LiSi2B in #137 by HSE06 + spin-orbit coupling → thermoelectric power of the undoped crystal at 900 K with density-of-states scattering 841 uV/K
BaTaSe3 in #194 by r2SCAN + spin-orbit coupling (remark: The undoped crystal's own electrons and holes change the coefficient by 10 μV/K or more up to 10²¹ per cm³ at 300 K, up to 10²¹ at 600 K and up to 10²¹ at 900 K, and the second set's often at heavier doping and lower temperature too. Those values, of which some even have their sign reversed, hang on the overlap, and on giving electrons and holes the same relaxation time. r2SCAN can close a real gap) → thermoelectric power of the undoped crystal at 300 K with density-of-states scattering 28 uV/K, thermoelectric power of the undoped crystal at 600 K with density-of-states scattering 53 uV/K, thermoelectric power of the undoped crystal at 900 K with density-of-states scattering 68 uV/K
ScSi4B18C in #12 by r2SCAN + spin-orbit coupling (remark: The undoped crystal's own electrons and holes change the coefficient by 10 μV/K or more up to 10¹⁸ per cm³ at 900 K, and the second set's often at heavier doping and lower temperature too. Those values hang on the gap, and on giving electrons and holes the same relaxation time. r2SCAN usually makes a gap too narrow) → thermoelectric power of the undoped crystal at 600 K with density-of-states scattering -235 uV/K, thermoelectric power of the undoped crystal at 900 K with density-of-states scattering -147 uV/K
HoSF in #129 by r2SCAN + spin-orbit coupling → thermoelectric power of the undoped crystal at 900 K with density-of-states scattering -877 uV/K
silver orthophosphate in #31 by r2SCAN + spin-orbit coupling (remark: The undoped crystal's own electrons and holes change the coefficient by 10 μV/K or more up to 10¹⁹ per cm³ at 600 K and up to 10²⁰ at 900 K, and the second set's often at heavier doping and lower temperature too. Those values, of which some even have their sign reversed, hang on the gap, and on giving electrons and holes the same relaxation time. r2SCAN usually makes a gap too narrow. HSE06 gives these bands a gap of 1.85 eV) → thermoelectric power of the undoped crystal at 600 K with density-of-states scattering -523 uV/K, thermoelectric power of the undoped crystal at 900 K with density-of-states scattering -344 uV/K
Na2PtC2 in #164 by HSE06 + spin-orbit coupling → thermoelectric power of the undoped crystal at 300 K with density-of-states scattering -999 uV/K, thermoelectric power of the undoped crystal at 600 K with density-of-states scattering -532 uV/K, thermoelectric power of the undoped crystal at 900 K with density-of-states scattering -365 uV/K
BeSiSb2 in #122 by r2SCAN + spin-orbit coupling (remark: The undoped crystal's own electrons and holes change the coefficient by 10 μV/K or more up to 10¹⁸ per cm³ at 600 K and up to 10¹⁹ at 900 K, and the second set's often at heavier doping and lower temperature too. Those values hang on the gap, and on giving electrons and holes the same relaxation time. r2SCAN usually makes a gap too narrow. HSE06 gives these bands a gap of 0.73 eV) → thermoelectric power of the undoped crystal at 300 K with density-of-states scattering 298 uV/K, thermoelectric power of the undoped crystal at 600 K with density-of-states scattering 168 uV/K, thermoelectric power of the undoped crystal at 900 K with density-of-states scattering 127 uV/K
Cu3AsSe3S in #8 by r2SCAN + spin-orbit coupling (remark: The undoped crystal's own electrons and holes change the coefficient by 10 μV/K or more up to 10²¹ per cm³ at 300 K, up to 10²¹ at 600 K and up to 10²¹ at 900 K, and the second set's often at heavier doping and lower temperature too. Those values hang on the overlap, and on giving electrons and holes the same relaxation time. r2SCAN can close a real gap. HSE06 gives these bands no gap) → thermoelectric power of the undoped crystal at 300 K with density-of-states scattering 19 uV/K, thermoelectric power of the undoped crystal at 600 K with density-of-states scattering 22 uV/K, thermoelectric power of the undoped crystal at 900 K with density-of-states scattering 22 uV/K